formula; space group; system; functional; average lattice thermal conductivity at 300 K for a grain size of 20 nm (BTE, machine-learning potential) [W m-1 K-1]
Zn₂AlHf₂N₅; R3m; temperature: 300, grain: 20; Boltzmann equation in PET-OMat, on a structure that the potential relaxed and DFT didn't; 4.93
HfGeO₄; I4₁/a; temperature: 300, grain: 20; Boltzmann equation in PET-MAD, on a structure that the potential relaxed and DFT didn't; 4.65
CdGeN₂; I4̄2d; temperature: 300, grain: 20; Boltzmann equation in PET-MAD, on a structure that the potential relaxed and DFT didn't; 4.24
CaHgO2; R-3m; temperature: 300, grain: 20; Boltzmann equation in PET-MAD, on a structure that the potential relaxed and DFT didn't; 5.23
Mg4ZnBeN4; P4/mmm; temperature: 300, grain: 20; Boltzmann equation in PET-MAD, on a structure that the potential relaxed and DFT didn't; 9.00
ZnBe₂Se₃; P4̄m2; temperature: 300, grain: 20; Boltzmann equation in PET-MAD, on a structure that the potential relaxed and DFT didn't; 4.99
Sc2HfO5; Cmcm; temperature: 300, grain: 20; Boltzmann equation in PET-MAD, on a structure that the potential relaxed and DFT didn't; 4.06
InGaO₃; P6₃/mmc; temperature: 300, grain: 20; Boltzmann equation in PET-MAD, on a structure that the potential relaxed and DFT didn't; 6.94